DFT results

[r2SCAN+rVV10] isolated Co_ad on H:Si(100)-(2×1) (one Si–H bond per dimer atom): closest H separation at the diffusion saddle point (lowest-barrier hop) = 1.69 Å, saddle-point height over the outermost atom of the clean surface, lowest-energy hopping path = -1.42 Å, absolute Hirshfeld spin moment of the adatom at the saddle point of the easiest hop = 1.10 Bohr magnetons